Calculated properties

formula	symmetry	system	theory	remark	result
rhombohedral Bi1 Rb1 Se2	R-3m	-	r2SCAN+rVV10	-	−ΔE_rxn for O2 uptake 3.20 eV per molecule; O2 uptake by weight in the first reaction step 6.2 %
hexagonal Cu1 K1 Te1	P6_3/mmc	-	r2SCAN+rVV10	-	−ΔE_rxn for O2 uptake 4.21 eV per molecule; O2 uptake by weight in the first reaction step 6.9 %
trigonal Na1 Te3	P-3c1	species: O2, start: crystal	DFT (r2SCAN)	-	−ΔE_rxn for O2 uptake 3.98 eV per molecule; O2 uptake by weight in the first reaction step 5.9 %
CsK2Au3Sb2	R-3m	-	r2SCAN+rVV10	-	−ΔE_rxn for O2 uptake 5.39 eV per molecule; O2 uptake by weight in the first reaction step 3.8 %
BaAs2	Pc	-	r2SCAN+rVV10	-	−ΔE_rxn for O2 uptake 6.48 eV per molecule; O2 uptake by weight in the first reaction step 4.8 %
tetragonal RbInSe2 (rubidium indium diselenide)	I4/mcm	species: O2, start: crystal	DFT (r2SCAN)	the crystal is unstable	−ΔE_rxn for O2 uptake 3.48 eV per molecule
orthorhombic Cu1 I1 N2	Pmn2_1	-	DFT (r2SCAN)	the crystal is unstable	−ΔE_rxn for O2 uptake 3.47 eV per molecule
Ho2NiPt7	I4/mmm	-	DFT (r2SCAN)	the crystal is unstable	−ΔE_rxn for O2 uptake 8.44 eV per molecule